Pt4Ag3Au5 [Cm], (001) surface; BEEF-vdW, on RPBE's structures; BEEF-vdW adsorption energy of OH 0.92 eV; BEEF-vdW adsorption energy of OOH 4.05 eV; ΔΔE_ads(OH − OOH) calculated with BEEF-vdW -3.13 eV